Calculated properties

one-shot HSE06 on r2SCAN+rVV10 orbitals and geometries gives an isolated slab with 6 metal-atom layers built from bulk P21/c HfO2 in the (-111) orientation (bare, defects per 44 Å²: 1 Ca on Hf and 1 V_O, dopant position: cation layer 1 (surface)) (remark: not checked against measurements) a solution energy (taking up rock-salt CaO and giving off monoclinic HfO2) of -0.700 eV per Ca. one-shot HSE06 on r2SCAN+rVV10 orbitals and geometries predicts that a free-standing (100) film of 7 cation layers cut from rock salt (Fm-3m) MgO (3×3 cell, bare, doped with 1 Ca for Mg per 79 Å² cell, dopants in the second cation layer) (remark: not checked against measurements) has a solution energy (taking up rock-salt CaO and giving off rock-salt MgO) of 1.096 eV per Ca.